Computed values

α-Al2O3 (space group R-3c), Os on Al's site, charge 0, spin 1/2, about C3 symmetry, nucleus: Al with 6 O at 1.85 to 1.99 Å, 3.55 Å from the atom with the most spin, mean of 3 alike | r²SCAN on HSE06 geometries | ²⁷Al quadrupolar coupling constant: -3.47 MHz | spin-up minus spin-down electron count in the atom's Voronoi cell: 0.002 electrons
zinc blende GaN with Sr on 12.5% of the cation sites and Zr on 12.5% of the cation sites, stress-free, one quasi-random Ga36Sr6Zr6N48 cell | DFT (LDA) (remark: not checked against measurements; sensitive to the k-mesh or electronic state) | ΔE relative to wurtzite: 37.9 meV per formula unit
rock-salt MgO, Ti atom occupying a Mg lattice site adjacent to the H interstitial, charge 0, C3v symmetry, local vibrational mode: the highest of 2, mainly a stretch of Ti-H | DFT (r2SCAN) | change in harmonic wavenumber upon deuteration at the defect's H site: -586.0 cm^-1 | harmonic H/D frequency ratio with the defect's H replaced by D: 1.399
interstitial H in non-crystalline In-La oxide of metal ratio In:La = 5:1 | hybrid DFT (HSE06) (remark: a learned potential made the glass; not checked against measurements; the RPA puts such levels lower in energy) | standard deviation of ε(+1/-1) across sites (hydride only for q = -1): 0.29 eV
In-Ga-Zn oxide (amorphous, 2:1:2 metal atomic ratio), O atom (bonded to 3 In and 1 Zn; 3.31 Å from the defect) at an O vacancy holding one H (charge -1; as H on metal; the missing O was bonded to 1 Ga and 3 Zn; nearest metals Zn at 1.7 Å, Ga at 2.1 Å, Zn at 2.5 Å, Zn at 2.8 Å and In at 2.8 Å) | DFT (r2SCAN) (remark: not checked against measurements; a learned potential made the glass; it may ionize in a larger cell; metals trap two of the electrons, and in HSE06 such forms are almost never as stable as charge +1; without the cell's charged background, about 0.2 eV higher per unit of positive charge; with the core hole its sign may differ) | initial-state O 1s core-level binding energy shift relative to the O average in the defect-free film: 0.28 eV | O 1s binding energy shift in the initial-state approximation, relative to the same atom without the defect: -0.19 eV
diamond-cubic Ge (space group Fd-3m), In on Ge's site next to S on Ge's site, at the measured lattice, charge +1, atom: Ge with 3 Ge at 2.45 to 2.47 Å and 1 S at 2.47 Å, 2.5 Å from the defect | HSE06 ΔSCF on r²SCAN geometries (remark: such values missed their lab check; one k-point can split like atoms by about 0.3 eV; less sure, as charge may have moved towards the hole) | Ge 2p core-level binding energy shift from the defect-free crystal: 0.95 eV
the reaction Hf(N(CH3)2)3(NH2)(Cp)* → Hf(N(CH3)2)3(Cp)* + NH2* on Hf/N-terminated HfN(100) | harmonic transition-state theory on RPBE//rev-vdW-DF2 (remark: only an estimate, as no saddle converged) | log10(k_1/s⁻¹), forward step, T = 200 °C: 4.1 | log10(k_1/s⁻¹), forward step, T = 300 °C: 5.6 | log10(k_1/s⁻¹), forward step, T = 400 °C: 6.7 | log10(k_rev/s⁻¹) at 300 °C, per site at unit coverages: 9.6
the gas-phase dissociative ionization e⁻ + ZrPh(OMe)3 → ZrPh(OMe)2 + OCH3⁺ (rearranged) + 2 e⁻ | PBE0-D3(BJ)//ωB97X-D3(BJ) (remark: not checked against measurements) | reaction threshold energy from thermochemistry at 0 K: 12.23 eV
wurtzite AlN (space group P6₃mc), Mg atom occupying an Al lattice site adjacent to a Zn atom occupying an Al lattice site, ground-state structure at each charge state q | DD-r²SCAN (remark: not checked against measurements) | defect relaxation volume for q = 0: 9.2 Å³ | strain derivative of the formation energy in charge state 0 under tensile biaxial strain in the (001) plane: -232 meV/% | strain sensitivity of the defect formation energy under [100] uniaxial tensile stress, signed minimum over orientations (q = 0): -118 meV/% | dE_f/dε for uniaxial stress ∥ [100] (ε > 0 in tension, q = 0, max. over orientations): -65 meV/%
reaction CoSi(s) + CoCp2(g) → Co2Si(s) + 15/2 C(s) + 5/2 CH4(g) | optB88-vdW//rev-vdW-DF2 (remark: this method missed its lab check, putting depositions too far uphill) | electronic contribution to the reaction energy: -5.28 eV | free energy of reaction, ΔG_r, at 200 °C and a partial pressure of 1 bar for each gas: -5.94 eV | free energy of reaction, ΔG_r, at 300 °C and a partial pressure of 1 bar for each gas: -6.07 eV | free energy of reaction, ΔG_r, at 400 °C and a partial pressure of 1 bar for each gas: -6.19 eV
Sn-decorated Σ3(111)/[11̄0] coherent twin GB in fcc-Ir, taking the place of iridium atoms, 3.12 solute atoms per square nanometre | LAK + Landauer transport (remark: the same calculation in r2SCAN missed its lab check on pure metals' clean boundaries; may not be converged) | increase in resistance-area product over the clean boundary: 0.272 fΩ m² | specific resistance (resistance × area): 0.372 fΩ m² | average electron reflection coefficient: 40.8 % | conductance per area from the Landauer formula: 1.098 ×10¹⁵ S/m²
initially bare Ru(10-10), after adsorbing 8.7 N per nm², 0.92 nm² cell | r²SCAN+rVV10 (remark: r2SCAN+rVV10's magnetism here may be an artefact) | broken backbonds per supercell: 0
In-Ga-Zn oxide (amorphous, 2:1:3 metal atomic ratio), O atom (of a hydroxyl; neighbours Zn at 1.94 Å (which has 4 O), Zn at 2.08 Å (4 O); H at 0.971 Å; 0.97 Å from the defect) at an O vacancy holding two H (charge +2; as one H on metal and a hydroxyl; the missing O was bonded to 4 In; nearest metals In at 2.2 Å, In at 2.2 Å, In at 2.5 Å, Zn at 3.0 Å and In at 3.1 Å) | HSE06 on r²SCAN geometries (remark: such values missed their lab check; a learned potential made the glass; includes a lasting rearrangement of the glass) | NQCC C_Q for ¹⁷O: -6.41 MHz | asymmetry parameter of the nuclear quadrupole interaction: 0.26
C (space group Fd-3m), Mg on C's site next to Sn on C's site, charge +1, spin 1/2, about Cs symmetry, nucleus: C with 4 C at 1.52 to 1.55 Å, 2.37 Å from the atom with the most spin, mean of 4 alike | r²SCAN on HSE06 geometries | spin-up minus spin-down electron count in the atom's Voronoi cell: 0.017 electrons
transition state for the gas-phase ligand-exchange reaction RhF₆ + TiCl₄ → RhClF₅ + TiCl₃F, quartet pathway | ωB97X-D3(BJ) | length of the developing titanium–fluorine bond: 1.76 Å | Mayer bond order of the forming Ti-F bond: 0.96
C adatom on Rh(211) precovered with 9.4 CO per nm², simulation cell of 1.07 nm² in the surface plane | rev-vdW-DF2 (remark: this method missed its lab check on clean surfaces) | energy of formation from CH₄(g) and H₂(g): 1.21 eV | adsorption energy relative to that on the clean surface (positive = destabilized): 0.28 eV
In-Ga-Zn oxide (amorphous, 1:3:6 metal atomic ratio), Zn atom (bonded to 3 O; to 4 O without the defect; 2.68 Å from the defect) at an O vacancy holding one H (charge -1; as H on metal; the missing O was bonded to 1 Ga and 3 Zn; nearest metals Zn at 1.9 Å, Zn at 2.0 Å, Ga at 2.1 Å, Zn at 2.7 Å and Ga at 2.8 Å) | DFT (r2SCAN) (remark: such values missed their lab check; a learned potential made the glass; metals trap two of the electrons, and in HSE06 such forms are almost never as stable as charge +1) | zinc-67 quadrupolar coupling C_Q: 52.0 MHz | asymmetry parameter of the nuclear quadrupole interaction: 0.13
wurtzite Al₀.₆₇Sc₀.₃₃N(0001) capacitor with short-circuited Pt(111) electrodes, 8 cation planes thick, ordered alloy with zigzag chains of the rarer cation, fcc Pt strained to fit the film, abrupt single-domain model, polarized from bottom to top, with one N vacancy in the layer of cation plane 2 from the bottom, one per 55 Å², neutral cell, planes counted from the interface that the polarization points away from | r²SCAN+rVV10 (remark: not checked against measurements) | layer-projected DOS at the Fermi energy, cation layer 7: 0.010 per eV per cation | layer-projected DOS at the Fermi energy, cation layer 8: 0.018 per eV per cation
amorphous In-Zn oxide (In:Zn = 1:3), O atom (neighbours Zn at 1.91 Å (which has 4 O), Zn at 1.93 Å (4 O), Zn at 1.98 Å (4 O), Zn at 1.99 Å (4 O)), defect-free, quenched sample 7, 1 eV broadening, energy scale calibrated to ZnO's measured peak | r²SCAN with a full core hole (remark: not checked against measurements; a learned potential made the glass) | absolute height of the 1st of 3 peaks in the oxygen K-edge absorption spectrum: 1.11 Mb | O K-edge XAS peak cross-section (peak 2 of 3): 0.90 Mb | σ_abs at the 3rd of 3 O K-edge peaks: 0.44 Mb
amorphous phase of Si₄O₅N₂, reaction Si-O + HCl → Si-Cl + H-O of one molecule with one Si-O bond, single reaction site chosen for low E_TS and low E_product, 1.64 Å bond, first shell of attacked Si: 3 O and 1 N, of leaving O: 2 Si, θ(Si–O–Si) = 94° | transition-state theory on r²SCAN+rVV10 (remark: not checked against measurements; a learned potential made the glass; no tunnelling or back reaction) | log10(A/s⁻¹) at 900 °C (ZPE term included in A): 11.7
InAlP2 (P-4m2) with Mg on 3.12% of the In sites (3.4×10²⁰ cm⁻³), ordered alloy, periodic array of neutral dopants, at the undoped r2SCAN lattice, no spin-orbit coupling | TASK on r²SCAN geometries (remark: the same calculation in HSE06 missed its lab check; the band edge that is followed isn't the host's outermost in this method) | calculated change in E_g with doping (host-like valence edge to host-like conduction edge): 0.002 eV
the aqueous cleavage of the Al-N bond of Al(OH)2(H2O)-NHAl(OH)2(H2O) (a cluster model of AlN) by HF with H3O⁺, 3 further explicit waters, etchant at 1 mol/L, its parts already together, a path on which the metal first binds the new group | DLPNO-CCSD(T)/CBS//B3LYP-D4 plus ωB97M-V/SMD solvation (remark: this method missed its lab check; includes the metal's uptake of water; the metal may hold too few waters; forms with a further bridge, which can be much lower, were left out) | G_rel of the 1st TS (forming Al–F bond, 25 °C, zero at separated reactants): -42.2 kJ mol⁻¹ | G(product complex) − G(separated reactants) at 25 °C: -152.0 kJ mol⁻¹
ordered Hf₀.₅Zr₀.₅O₂ (space group Pc), Ta atom occupying a Hf lattice site adjacent to an Y atom occupying a Hf lattice site, ordered phase of the alloy, minimum-energy defect configuration at each q | DD-r²SCAN (remark: not checked against measurements) | defect relaxation volume for q = 0: 3.5 Å³ | strain derivative of the formation energy in charge state 0 under tensile biaxial strain in the (001) plane: -66 meV/% | strain derivative of the defect formation energy under uniaxial tension along [100], charge state 0: -21 meV/%
Mo (space group Im3̄m), Cu_Mo-H_i pair, supercell with 108 lattice sites | RPBE on rescaled r²SCAN geometries (remark: not checked against measurements; only an order of magnitude, with no vibrational entropy) | common logarithm of the equilibrium pair formation constant at 100 °C (pairs over the product of unbound solutes, each normalised per host atom, at infinite dilution): 5.3 | common logarithm of the equilibrium pair formation constant at 400 °C (pairs over the product of unbound solutes, each normalised per host atom, at infinite dilution): 3.2